Q: What does PBEsol give for NbC on nitride planes Al·Al·Al·Al·Al·Al·Al·Al·Al·Al·Al on GaN at −2.4% strain, In in channel plane 3 (remark: planes in order from the GaN)?
A: The sheet density is 18.9 10¹²/cm², the mean barrier height is 2.12 eV, the least buckling of a nitride plane is 0.60 Å, the depth of the electron gas is 5.76 Å and the subband splitting is 1.18 eV.

Task: estimate the PBEsol result for Hf on nitride planes Al·Al·Al·Al·Al·Al·Al·Al·Al·Al·Al·Al·Al·Ga on GaN at +0% strain, In in channel plane 3 (remark: planes in order from the GaN).
Answer: sheet density 39.3 10¹²/cm², mean barrier height 1.53 eV, least buckling of a nitride plane 0.55 Å, depth of the electron gas 5.46 Å and subband splitting 1.01 eV

Q: What does LDA give for NbN/7 ML AlN/GaN at −2.4% strain with In in channel plane 3 (remark: planes in order from the GaN)?
A: The sheet density is 15.8 10¹²/cm², the mean barrier height is 1.96 eV, the least buckling of a nitride plane is 0.59 Å, the depth of the electron gas is 5.64 Å and the subband splitting is 1.20 eV.

Q: What does LDA give for the HfN/(AlN)_13/GaN stack with ε = +0% and In at channel plane 4 (remark: planes in order from the GaN)?
A: The sheet density is 53.3 10¹²/cm², the mean barrier height is 1.20 eV, the least buckling of a nitride plane is 0.53 Å, the depth of the electron gas is 7.08 Å and the subband splitting is 0.959 eV.

Task: estimate the LDA result for TiC on nitride planes Al·Al·Al·Al·Al·Al·Al·Al·Al·Al·Al·Al·Al·Al on GaN at −1% strain, In in channel plane 2 (remark: planes in order from the GaN).
Answer: sheet density 23.6 10¹²/cm², mean barrier height 2.32 eV, least buckling of a nitride plane 0.56 Å, depth of the electron gas 3.44 Å and subband splitting 0.953 eV

Task: estimate the PBE result for TiN-gated GaN with a 10-monolayer nitride barrier (layer sequence 8×Al, 2×Ga) and In in channel monolayer 2 at strain ε = −2.4% (remark: planes in order from the GaN).
Answer: sheet density 20.1 10¹²/cm², least buckling of a nitride plane 0.61 Å, depth of the electron gas 3.79 Å and subband splitting 1.05 eV